Task: estimate the GGA-PBEsol result for the (100) surface of NdAu2Si2 (I4/mmm) (4.3 Å film) (remark: not the ground state).
Answer: work function 4.17 eV